[RPBE] Mo at the [1-10]-tilt Σ11 (113) symmetric grain boundary in fcc Ir, 1.17 solute atoms per nm² (remark: the same calculation in r2SCAN missed its lab check; the solute's site lies off the boundary plane): segregation energy from its most stable site in bulk Ir (negative if bound) (most stable site) = -0.04 eV